DFT results

Compound & Space group & System & Method & Result \\
\hline
delafossite LaCuO2 & R-3m & +3% biaxial strain in the (11-20) plane, other dimensions held & DFT-HSE06 & calculated direct band gap 4.027 eV; hole effective mass (harmonic mean over directions) 2.858 m0; strain energy Es 24.64 meV per atom; avg. in-plane stress (+ = tension) 6.805 GPa \\
Rb3KIn4Bi4H4 & R3m, No. 160 & on the lattice of Rb3KIn4Sb4H4 & DFT-HSE06 & calculated direct band gap 0.627 eV \\